Within r²SCAN, B2 Mn2 Zn1 (Cmmm, no. 65) is found to have a shear modulus μ of 122 GPa and an E-modulus of 292 GPa.
Within r²SCAN, Ni4 Sb2 Sm1 (I4/mcm, no. 140) is found to have a shear modulus μ of 38 GPa and an E-modulus of 104 GPa.
ytterbium scandium tantalum oxide (Yb$_{2}$ScTaO$_{6}$) (P2$_{1}$/c) was studied in r²SCAN, where its shear modulus μ equals 89 GPa and its E-modulus equals 228 GPa.
Ti$_{9}$CrAlNi$_{4}$O$_{25}$ (P2$_{1}$) was studied in r²SCAN+U, where its shear modulus μ equals 76 GPa and its E-modulus equals 201 GPa.
Within GGA-PBEsol, KTh2Te2Se (P-3m1) is found to have a shear modulus μ of 20 GPa and an E-modulus of 52 GPa.
sodium barium strontium telluride (Na$_{6}$Ba$_{2}$SrTe$_{6}$) (P$\bar{3}$m1) was studied in r²SCAN+rVV10, where its shear modulus μ equals 15 GPa and its E-modulus equals 38 GPa.
Within r²SCAN+rVV10, Sn$_{2}$InCd$_{4}$Li$_{8}$SbTe$_{16}$ (P$\bar{4}$m2) is found to have a shear modulus μ of 10 GPa and an E-modulus of 28 GPa.
cobalt nickel boride (Co$_{5}$Ni$_{3}$B$_{4}$) (Amm2) was studied in r²SCAN, where its shear modulus μ equals 127 GPa and its E-modulus equals 329 GPa.
CsHf2Te3Se (P21/m) was studied in r²SCAN+rVV10, where its shear modulus μ equals 14 GPa and its E-modulus equals 36 GPa.
Within r²SCAN+rVV10, Sn$_{3}$Mg$_{5}$Si$_{2}$P$_{10}$ (I$\bar{4}$) is found to have a shear modulus μ of 32 GPa and an E-modulus of 83 GPa.
Within r²SCAN, sodium titanium niobium nitride (NaTi$_{2}$Nb$_{2}$N$_{5}$) (C2/m) is found to have a shear modulus μ of 182 GPa and an E-modulus of 445 GPa.
lutetium scandium chromium oxide (Lu$_{3}$ScCr$_{6}$O$_{24}$) (C2) was studied in r²SCAN, where its shear modulus μ equals 31 GPa and its E-modulus equals 81 GPa.
Within r²SCAN+rVV10, Ca8MgCd3As4Te6 (P-3m1) is found to have a shear modulus μ of 31 GPa and an E-modulus of 76 GPa.
Within r²SCAN, yttrium cobalt germanide (YCoGe$_{2}$) (Cmcm) is found to have a shear modulus μ of 45 GPa and an E-modulus of 120 GPa.
AlGa$_{2}$Ge$_{3}$As$_{3}$O$_{18}$ (P312) was studied in r²SCAN+rVV10, where its shear modulus μ equals 128 GPa and its E-modulus equals 323 GPa.
rock salt calcium sulphide (Fm$\bar{3}$m) was studied in r²SCAN, where its shear modulus μ equals 43 GPa and its E-modulus equals 105 GPa.